1. Ta (#229), zirconium atoms randomly occupying tantalum lattice sites, 3.0 defects per 100 lattice sites: PBEsol density of states at the Fermi level 1.3 states/(eV atom)
2. Ni1 Si1 (#62), niobium atoms randomly occupying nickel lattice sites, 6.2 defects per 100 lattice sites, i.e. 12% of the Ni sublattice: LDA on PBEsol geometries (remark: a cell changed shape, which a film might not allow; not fully relaxed) density of states at the Fermi level 0.36 states/(eV atom)
3. Ni (#225), isolated 0.49 nm thick (110) slab, 4-layer slab: r²SCAN on rescaled PBEsol geometries density of states at the Fermi level 0.972 states/(eV atom)
4. Mo (#229), sulfur atoms randomly occupying molybdenum lattice sites, 3.0 defects per 100 lattice sites: r²SCAN on PBEsol geometries density of states at the Fermi level 0.57 states/(eV atom)
5. Al1 Ti1 (#123), isolated 1.83 nm thick (110) slab, 13 atomic layers thick, Al-terminated on both sides, indices refer to the four-atom unit cell: RPBE on rescaled r²SCAN geometries (remark: functionals differ widely on its moments) density of states at the Fermi level 0.837 states/(eV atom)
6. Ru (#194), silver atoms randomly occupying ruthenium lattice sites, 3.1 defects per 100 lattice sites: LDA on PBEsol geometries density of states at the Fermi level 0.85 states/(eV atom)
7. Al1 Mo3 (#223), O atoms randomly occupying interstitial sites, 3.1 defects per 100 lattice sites: r²SCAN on PBEsol geometries density of states at the Fermi level 0.46 states/(eV atom)
8. OsAl (Pm-3m), free-standing 0.42 nm thick (110) film, 2 atomic layers: PBEsol + non-self-consistent spin-orbit coupling on rescaled r²SCAN geometries density of states at the Fermi level 1.05 states/(eV atom)
9. Al2Sc (Fd-3m), free-standing 0.46 nm diameter [110] nanowire, 5 atoms per repeat, as Al3Sc2: PBEsol on rescaled r²SCAN geometries density of states at the Fermi level 1.52 states/(eV atom)
10. Al1 Cu3 (#59), isolated 1.26 nm thick (100) slab, 6-layer slab, cell setting with a shorter than b: r2SCAN density of states at the Fermi level 0.353 states/(eV atom)
11. LuSi (Cmcm), antisite disorder, long-range order parameter 0.75, where 1 is ordered and 0 random: PBEsol (remark: the lattice partly rebuilt itself on relaxing; a cell changed shape, which a film might not allow; not fully relaxed) density of states at the Fermi level 0.55 states/(eV atom), energy above the perfect crystal 0.283 eV/atom
12. N1 Ta2 (#164), isolated 2.94 nm thick (0001) slab, 18-atomic-layer slab, Ta-terminated on both sides, unrelaxed spacing of 1.26 Å to the subsurface N layer: PBEsol on rescaled r²SCAN geometries density of states at the Fermi level 0.473 states/(eV atom)
13. Ti (#194), isolated 3.01 nm thick (0001) slab, 13-layer slab: RPBE on rescaled r²SCAN geometries (remark: functionals differ widely on its moments) density of states at the Fermi level 1.03 states/(eV atom)
14. Cu (#225), palladium atoms randomly occupying copper lattice sites, 25.0 defects per 100 lattice sites: PBEsol density of states at the Fermi level 0.34 states/(eV atom)
15. Al3 Ti1 (#139), N atoms randomly occupying interstitial sites, D0₂₂-type, defect-to-lattice-site ratio 6.2:100: LDA on PBEsol geometries density of states at the Fermi level 0.37 states/(eV atom)
16. Mo1 Si2 (#139), isolated 2.27 nm thick (110) slab, 10-layer slab: RPBE on rescaled r²SCAN geometries density of states at the Fermi level 0.289 states/(eV atom)
17. Mo1 P1 (#187), free-standing [10-10] NW (diameter 1.66 nm), modeled as a periodic Mo$_{42}$P$_{42}$ cell of 84 atoms: r2SCAN (remark: magnetic here, unlike the bulk, perhaps spuriously; functionals differ widely on its moments) density of states at the Fermi level 0.631 states/(eV atom)
18. Al2 Au1 (#225), free-standing [110] NW (diameter 1.07 nm), modeled as a periodic Al$_{14}$Au$_{7}$ cell of 21 atoms: RPBE on rescaled r²SCAN geometries (remark: partly reconstructed from the ideal cut) density of states at the Fermi level 0.407 states/(eV atom)
19. Ir (Fm-3m), randomly placed Ag atoms on Ir sites, 5.8 per 100 lattice sites: LDA on PBEsol geometries density of states at the Fermi level 0.92 states/(eV atom)
20. Al2 Cu1 (#140), rhodium atoms randomly occupying copper lattice sites, 2.9 defects per 100 lattice sites, i.e. 9% of the Cu sublattice: PBEsol density of states at the Fermi level 0.35 states/(eV atom)
21. TaP (I41md), free-standing 3.04 nm thick (112) film, 28 atomic layers, unlike faces with the top one Ta-terminated: PBEsol on rescaled r²SCAN geometries (remark: functionals differ widely on its moments) density of states at the Fermi level 0.238 states/(eV atom)
22. Al1 Cu1 (#12), chlorine atoms randomly occupying copper lattice sites, 6.0 defects per 100 lattice sites, i.e. 12% of the Cu sublattice: PBEsol (remark: the lattice partly rebuilt itself on relaxing) density of states at the Fermi level 0.25 states/(eV atom)
23. Si1 Ta2 (#140), free-standing [001] NW (diameter 0.85 nm), modeled as a periodic Ta$_{12}$Si$_{6}$ cell of 18 atoms: PBEsol on rescaled r²SCAN geometries (remark: functionals differ widely on its moments) density of states at the Fermi level 0.710 states/(eV atom)
24. PdSi (Pnma), free-standing 1.23 nm thick (001) film, 16 atomic layers, both faces Si-terminated and cut 0.73 Å above the next Pd layer: RPBE on rescaled r²SCAN geometries density of states at the Fermi level 0.581 states/(eV atom)